First-principles data

crystal & space group & system & functional & result \\
\hline
tetragonal lutetium tungsten nitride (Lu5W2N5) & I4/mmm & compare: mixture & PBEsol against the same mixture relaxed again & ΔE vs. competing-phase mixture (PBEsol) 64 meV per atom \\
rhombohedral actinium titanium oxide (Ac4Ti3O12) & R-3 & - & r2SCAN & shear modulus μ 76 GPa; Young's modulus E 197 GPa \\
hexagonal CHf2N2Zr & P63/mmc & - & r2SCAN & ρ 11.20 g cm⁻³; energy relative to competing phases 3 meV per atom; cohesive energy per atom 7.63 eV atom⁻¹; electronic density of states at the Fermi level N(EF) 0.14 per eV per atom \\
Ba3Ge4Te & R3c & - & HSE06 & theoretical minimum direct band gap 1.70 eV; theoretical band gap with SOC 1.68 eV \\